Simulation summary

amorphous InGaZnO$_4$ generated with a cooling rate of 270 K/ps, Zn atom (bonded to 5 O; 3.98 Å from the defect) at interstitial H (charge -1; as H on metal; nearest metals Ga at 1.8 Å, Zn at 1.8 Å, Zn at 2.0 Å, Ga at 2.7 Å and In at 3.5 Å) by r2SCAN (remark: such values missed their lab check; a learned potential made the glass; usually not the lowest form at this charge; the sign means little, as η is near 1) → ⁶⁷Zn quadrupole coupling constant (C_Q) 17.2 MHz, EFG asymmetry parameter η 0.95
a-InZnO (In:Zn = 1:3), O atom (bonded to 4 Zn; 3.95 Å from the defect) at interstitial H (charge +1; as a hydroxyl; nearest metals Zn at 2.4 Å, Zn at 2.5 Å, Zn at 2.6 Å, In at 2.7 Å and Zn at 2.8 Å) by r2SCAN (remark: such values missed their lab check; a learned potential made the glass; includes a lasting rearrangement of the glass) → NQCC C_Q for ¹⁷O -2.80 MHz, EFG asymmetry parameter η 0.88
amorphous mixed oxide of indium, gallium and zinc in the atomic proportions 1:4:1, In atom (bonded to 6 O; 3.19 Å from the defect) at interstitial H (charge -1; as H on metal; nearest metals Ga at 1.6 Å, Ga at 2.9 Å, Ga at 3.1 Å, In at 3.2 Å and In at 3.2 Å) by LAK on r2SCAN geometries (remark: such values missed their lab check, which had only other elements; a learned potential made the glass; usually not the lowest form at this charge; includes a lasting rearrangement of the glass) → nuclear quadrupole interaction constant C_Q(¹¹⁵In) 74 MHz
the gas-phase dissociation TiF(NH3)⁻ → TiF⁻ + NH3 by ωB97M-V//ωB97X-D3(BJ) (remark: not checked against measurements) → dissociation energy D_0 0.45 eV
*CH$_3$C(O)O + *O → *CH$_2$C(O)O + *OH on Cu(111) by RPBE//rev-vdW-DF2 (remark: not checked against measurements) → reaction energy with each species adsorbed separately 1.10 eV
bixbyite diindium trioxide, interstitial H atom paired with Zn substituting for In, charge 0, C1 symmetry, local vibrational mode: the 3rd highest of 3, a bend or wag of H across its bond to O by HSE06 at r2SCAN's lattice → harmonic vibrational frequency 1022 cm-1
elemental silicon, Hf hopping between interstitial positions, path: the lowest for long-range travel, charge 0 by HSE06 (remark: a change of spin could lower the barrier; the same calculation in r2SCAN missed its lab check) → lowest principal value of the elastic dipole difference, saddle point minus orientation-averaged ground state (positive = expansive) -2.5 eV, ΔP$_2$ (ΔP$_1$ ≤ ΔP$_2$ ≤ ΔP$_3$), principal values of the saddle-point elastic dipole minus the orientation-averaged ground-state dipole, positive = expansive 5.6 eV, largest principal value of the saddle-point elastic dipole tensor relative to the orientationally averaged ground-state dipole tensor (positive for lattice expansion) 17.2 eV
gaseous Si(SH)4, name: tetrakis(sulfanyl)silane by ωB97M-V//ωB97X-D3(BJ) → proportion of S 3p character in the vertically ionised molecular orbital 98 %, rms radius of the orbital vacated by ionization without geometry relaxation 2.2 angstrom
[Zn(P$_2$O$_7$)(H$_2$O)$_4$]²⁻ dissolved in water, octahedral, singlet, ligand bound by 2 phosphoryl O; ligand, in any protonation state: pyrophosphate by B3LYP-D4/C-PCM with no outer waters → highest harmonic frequency 3831 cm-1
atomic F adsorbed on fluorinated monoclinic HfO2(-111), with 18.3 F per nm², adsorbate loading of 0.76 per nm² by rev-vdW-DF2//r2SCAN+rVV10 (remark: not checked against measurements; the surface is metastable, as it has a lower form; a bond of the surface opens) → adsorbate binding energy E$_b$ (more negative = stronger binding) -2.39 eV, E(adsorbate/surface) − E(surface) − ½E(F$_2$) -1.21 eV
amorphous mixed oxide of indium, gallium and zinc in the atomic proportions 1:3:6, In atom (bonded to 5 O; 3.65 Å from the defect) at an O vacancy holding one H (charge -1; as H on metal; the missing O was bonded to 1 Ga and 2 Zn; nearest metals Ga at 1.5 Å, Zn at 1.7 Å, Zn at 1.8 Å, Zn at 2.7 Å and Ga at 3.3 Å) by r2SCAN (remark: not checked against measurements; a learned potential made the glass; metals trap two of the electrons, and in HSE06 such forms are almost never as stable as charge +1; without the cell's charged background, about 0.2 eV higher per unit of positive charge; with the core hole its sign may differ) → In 1s XPS binding energy shift (initial-state approximation) referenced to the mean of all In sites in the defect-free film 0.03 eV, initial-state ΔBE(In 1s) vs. the same atom without the defect -0.19 eV
clean Mo(110) surface, C atom (bonded to H, 2 C and Zr; one of 5 alike) of intact adsorbed ZrCp(NMe2)3, coverage = 0.89/nm2 by PBEsol ΔSCF on r2SCAN+rVV10 geometries (remark: its lab check passed, but had no case like this; the hole is probably overscreened in this small cell; a charge-transfer final state, so the main line may lie higher) → BE(C 1s) relative to the Fermi edge with single-line experimental calibration 285.19 eV
rutile tin(IV) oxide (P4$_2$/mnm, #136), Al substituting for Sn, charge 0, spin 1/2, about C2v symmetry, nucleus: Al with 6 O at 1.85 to 2.12 Å, part of the defect, 2.12 Å from the atom with the most spin by DD-PBE0 on HSE06 geometries (remark: the isotropic part lacks core polarization) → a$_{iso}$(²⁷Al) -11.5 MHz, axial hyperfine coupling constant b of ²⁷Al with A∥ = a + 2b 0.90 MHz
a-InGaO (In:Ga = 3:1), O atom (bonded to 3 In and 1 Ga; 2.93 Å from the defect) at an O vacancy (charge 0; the missing O was bonded to 2 In and 2 Ga; nearest metals Ga at 1.8 Å, In at 1.9 Å, Ga at 2.2 Å, In at 2.7 Å and Ga at 3.3 Å) by r2SCAN (remark: such values missed their lab check; a learned potential made the glass; it may ionize in a larger cell; the sign means little, as η is near 1) → NQCC C_Q for ¹⁷O -4.08 MHz, EFG asymmetry parameter η 0.90
bare W(110), reaction [C6H13S]* + HfCp(NMe2)3 → NMe2* + [C6H13S]Hf(C5H5)(NMe2)2 (HfCp(NMe2)3 = (cyclopentadienyl)tris(dimethylamido)hafnium) at a full inhibitor layer of hexanethiol (bound by HexSH → C6H13S* + ½ H2; 6.1 per nm²), 1.48 nm² cell by r2SCAN+rVV10 (remark: not checked against measurements; from a constrained structure, not a true saddle) → ΔE‡ relative to the separated reactants 13.58 eV, activation barrier from the adsorbed state 14.02 eV
Ti3P-type Nb$_3$Si by r2SCAN+rVV10//rev-vdW-DF2 → enthalpy of formation at 298 K (harmonic approximation) -0.487 eV per atom
tetragonal (P42/nmc) phase of HfO$_2$ doped with In on 18.8% of cation sites, with 4.69% of the O sites vacant for charge compensation, zero external stress, random alloy modelled by one Hf$_{26}$In$_6$O$_{61}$ SQS by HSE06 (remark: not checked against measurements; the tetragonal cell is distorted, and is tetragonal only on average) → calculated E$_{gap}$ (counting any defect levels) 4.64 eV
otherwise clean GaAs(001) with the β2(2×4) reconstruction, reaction H2(g) + CH3* → H* + CH4(g) (exchange with a surface group; the molecule's H atom bonds to the surface group's C atom, and the rest of the molecule stays on the surface) at a surface Ga atom at the trench's edge, H on an adjacent As, 2.55 nm² surface cell by r2SCAN+rVV10 (remark: not checked against measurements) → activation energy from the adsorbed state 2.24 eV, ΔE$_{TS}$ with reactants at infinite separation as reference 2.15 eV, reverse activation barrier measured from the adsorbed final state 2.64 eV, overall energy barrier including desorption (largest rise from any state to a later one) 2.24 eV
amorphous In-Ga-Zn oxide (In:Ga:Zn = 4:2:3), In atom (bonded to 5 O; to 6 O without the defect; 2.44 Å from the defect) at interstitial H (charge +1; as a hydroxyl; nearest metals Zn at 2.3 Å, In at 2.4 Å, Ga at 2.5 Å, Zn at 2.7 Å and In at 3.0 Å) by r2SCAN (remark: such values missed their lab check, which had only other elements; a learned potential made the glass; includes a lasting rearrangement of the glass) → nuclear quadrupole interaction constant C_Q(¹¹⁵In) -260 MHz, EFG asymmetry parameter η 0.84
amorphous mixed oxide of indium, gallium and zinc in the atomic proportions 3:1:2, O atom (neighbours Zn at 2.04 Å (which has 4 O), In at 2.07 Å (6 O), In at 2.24 Å (5 O), In at 2.29 Å (5 O); 2.71 Å from the defect) at an O vacancy (charge 0; the missing O was bonded to 3 In; nearest metals In at 1.3 Å, In at 1.9 Å, In at 2.6 Å, In at 3.6 Å and Zn at 3.8 Å) by r2SCAN (remark: such values missed their lab check; a learned potential made the glass) → NQCC C_Q for ¹⁷O -2.52 MHz, EFG asymmetry parameter η 0.55
gaseous YCl2(SMe)⁻, doublet, anion of: dichloro(methanethiolato)yttrium by ωB97X-D3(BJ) → Hirshfeld charge on Y 0.17 e, Hirshfeld charge per Cl atom -0.39 e, Hirshfeld charge on the methanethiolato ligand -0.38 e, Hirshfeld spin population on the Y atom 0.89, Hirshfeld spin population ρ$_{spin}$ of each Cl 0.02, Hirshfeld spin population on the methanethiolato ligand 0.07
two-atom system of uncharged Co and Sr in free space, lowest state found, V(r)/(Z_1Z_2e²/4πε_0r) by scalar-relativistic r2SCAN (remark: not checked against measurements) → screening function χ at an internuclear separation of 0.6 Å 0.0378, screening function χ at an internuclear separation of 0.7 Å 0.0253, screening function χ at an internuclear separation of 0.8 Å 0.0161
organosilicate glass (SiCOH) with CH3/Si = 1/3 (Si$_{30}$C$_{10}$O$_{55}$H$_{30}$ model), reaction Si-CH3 + NH3 → Si-NH2 + CH4 of one molecule with one Si-CH3 bond, after reaction at a single typical site (originally: bond length 1.83 Å, attacked Si with 3 O and 1 C neighbors, departing C with 3 H and 1 Si at 108°, 112° and 113° to the bond) by r2SCAN+rVV10 (remark: the glass is a bond-switching model) → attacked-Si Bader charge 3.23 e, atoms-in-molecules (AIM) net charge of the molecule's nitrogen -1.62 e
water-induced In–P bond scission in aqueous InCl$_2$(H$_2$O)-PH$_2$ (a molecular model of InP), hydrolysis pathway, in pure water, 3 extra water molecules treated explicitly by r2SCAN-D4/SMD//B3LYP-D4 (remark: this method missed its lab check; the change with temperature is unreliable; the metal has fewer neighbors than in many solids, so may react far more easily than its film; the metal may hold too few waters; ωB97M-V's barriers on metals are below measured ones) → per-bond log10 TST rate (rate in s⁻¹) in water alone at T = 80 °C 2.2, per-bond log10 TST rate (rate in s⁻¹) in water alone at T = 160 °C 2.5
a 3-atom Rh cluster on α-cristobalite SiO2(101) with 4.9 Si-CH3 per nm², lowest form found, unreacted with the surface by rev-vdW-DF2 (remark: the same calculation in r2SCAN+rVV10 missed its lab check; an atom lies within the surface; rests on an intact structure that is metastable against reacting with the surface) → binding energy per atom relative to isolated adatoms (positive = bound) 0.97 eV, reaction energy for cluster(N) → cluster(N−1) + isolated adatom, all adsorbed 2.02 eV
brookite TiO$_2$ supercell of 8 formula units with 2 Ti replaced by Dy and 1 O removed, lowest-energy configuration found, zero stress by PBEsol (remark: the same calculation in r2SCAN+rVV10 missed its lab check; the brookite cell is probably only metastable; the brookite cell is partly reconstructed; these methods wrongly put other TiO2 phases below rutile; the brookite cell's phonons weren't tested) → ΔE vs. rutile -122.6 meV per formula unit
two-atom system of uncharged Ga and Kr in free space, ΔE = E$_{pair}$ − ΣE_atom, lowest electronic state identified by scalar-relativistic PBE0 (remark: not checked against measurements) → pair interaction energy at an interatomic distance of 0.25 Å 11288.7 eV, pair interaction energy at an interatomic distance of 0.3 Å 7322.8 eV, pair interaction energy at an interatomic distance of 0.35 Å 4874.1 eV, pair interaction energy at an interatomic distance of 0.4 Å 3405.7 eV, pair interaction energy at an interatomic distance of 0.45 Å 2438.8 eV, pair interaction energy at an interatomic distance of 0.5 Å 1777.1 eV
zirconium interstitial in amorphous Ti$_{37}$Al$_{27}$C$_{36}$, initially placed in the largest voids and relaxed, averaged over sites by r2SCAN (remark: a learned potential made the glass) → Zr magmom at the transition state of the easiest hop 0.0 μ_B, nearest-neighbor distance of Zr at the saddle point of the lowest-barrier hop 2.35 angstrom
Na and Sc co-doped wurtzite ZnO (4.17% and 4.17% of cation sites, respectively), stress-free, single Zn$_{44}$Na$_2$Sc$_2$O$_{48}$ special quasirandom structure, collective polarization reversal through the hexagonal-BN-like intermediate by LDA (remark: the same calculation in r2SCAN+rVV10 missed its lab check; real films switch at far lower fields) → intrinsic coercive field from max. dE/dP along the path, forward switching 15.2 MV/cm, backward-switching intrinsic E$_c$, from the steepest gradient of the energy–polarization path 14.3 MV/cm
CH$_3$CH$_2$CH$_2$–TiSi$_2$(131) adsorption system (Strukturbericht C54 substrate, Si/Ti termination, Miller indices in the a < b < c setting) by r2SCAN+rVV10//rev-vdW-DF2 (remark: the same calculation in rev-vdW-DF2 missed its lab check) → energy of formation from CH$_4$(g) and H$_2$(g) 1.23 eV
clean Pt(111) surface, HfCl4 adsorbed on a full inhibitor layer of acetylacetone (enol) (bound by Hacac → C5H7O2* + ½ H2; 2.4 per nm²), less one molecule per cell,, supercell area of 1.67 nm² by transition-state theory on r2SCAN+rVV10 (remark: not checked against measurements; with estimated vibrations) → Arrhenius activation energy for molecular desorption (250 °C) 2.09 eV, base-10 logarithm of the Arrhenius A factor for non-dissociative desorption in s⁻¹ at 250 °C 17.2, log10 k$_{des}$ (k$_{des}$ in s⁻¹) for desorption of the intact molecule at 150 °C -7.7, log10 k$_{des}$ (k$_{des}$ in s⁻¹) for desorption of the intact molecule at 250 °C -2.9, log10 k$_{des}$ (k$_{des}$ in s⁻¹) for desorption of the intact molecule at 350 °C 0.3
interstitial H in amorphous In-Ga oxide (In:Ga = 1:5), mean over sites by HSE06 (relaxed in HSE06) (remark: a learned potential made the glass; not checked against measurements; some of its traps are shallow in r2SCAN, and may ionise in a larger cell) → E(OH beside 2 trapped e⁻) − E(hydride) at charge -1 -0.30 eV